DFT results

| crystal | space group | method | result |
|---|---|---|---|
| orthorhombic Th₃UC₄ | No. 65 | r²SCAN | ρ_calc 11.17 g/cm³; energy relative to the most stable decomposition products 27 meV per atom; atomisation energy per atom 7.08 eV/atom; Fermi-level density of states 0.57 per eV per atom |
| MgNb2O4 | Pnnm | r²SCAN | ρ_calc 5.83 g/cm³; energy relative to the most stable decomposition products -10 meV per atom; atomisation energy per atom 6.46 eV/atom |